## CaMgAsI [Pmm2], +1% biaxial strain in the (001) plane
PBE+D3 results
ΔE vs. the undeformed cell: 0.579 meV per atom
average of the two in-plane principal stresses (tension taken as positive): 0.268 GPa

## orthorhombic Sn₃MgO₄ [Amm2], +1.6% biaxial strain in the (001) plane, other dimensions held
PBE+D3(BJ) results
ΔE vs. the undeformed cell: 3.986 meV per atom
average of the two in-plane principal stresses (tension taken as positive): 2.498 GPa

## Ti2SiGe [C2/m], +2.4% biaxial strain in the (001) plane, other dimensions held
PBE+SOC results
electronic density of states near the Fermi level (within about 0.2 eV): 0.588 states/eV per atom

## orthorhombic ordered NbW₀.₅Mo₀.₅O₄ [Cmm2]
PET-OMat-S (machine-learned potential) results
remark: doubtful: it relaxed to a cell whose proportions differ from the given one's by over 8%
mean atomic volume: 12.6 Å³/atom

## orthorhombic CdMnGeO₄ [Imma], -1.2% biaxial strain in the (001) plane
DFT-PBEsol results
unit-cell parameter a: 5.948 angstrom
length of lattice vector b: 6.077 angstrom
c lattice constant: 9.135 angstrom
density: 6.115 g cm⁻³
mean nearest-neighbour (NN) spacing: 1.974 angstrom
d_min(O–first shell): 1.873 angstrom

## cubic ZrO2 [Fm-3m]
DFT-PBE results
conduction-band effective mass: 0.82 m₀

## trigonal ordered MoS₀.₇₅Se₀.₇₅Te₀.₅ [P3m1]
PET-OMat-S+D3(BJ) (machine-learned potential) results
G_Hill: 33.43 GPa
aggregate Young's modulus Y (VRH): 83.42 GPa
elastic stiffness c11: 176.2 GPa
elastic stiffness c12: 52.09 GPa
elastic stiffness c13: 16.62 GPa
elastic stiffness c33: 57.78 GPa

## orthorhombic TaW [Cmmm]
DFT-r2SCAN results
electronic density of states near the Fermi level (within about 0.2 eV): 0.723 states/eV per atom
mean Fermi speed: 6.502 10⁵ m/s
G_Hill: 70.49 GPa
aggregate Young's modulus Y (VRH): 193.6 GPa
Poisson's ratio (Hill): 0.373
polycrystalline longitudinal sound velocity: 4.399 km/s